Computed values

## AlCo2 [#194], using the Pd2Al cell parameters
DFT (r2SCAN) results
net magnetic moment: 1.1 μB/atom

## CaCs2Pb2Te4 [#12]
PET-OMat-S (machine-learned potential) results
shear modulus (Hill average): 7.21 GPa
Young's modulus (Hill average): 18.50 GPa
Poisson's ratio (Hill average): 0.284
longitudinal speed of sound in a polycrystal: 2.129 km/s
transverse speed of sound in a polycrystal: 1.170 km/s
elastic Debye temperature: 110.7 K

## In2GaPAs2 [Imm2]
MACE-MPA-0 (machine-learned potential) results
bulk modulus: 59 GPa

## CSi5Sn2 [#156]
GFN1-xTB (tight binding) results
volume: 21 Å³/atom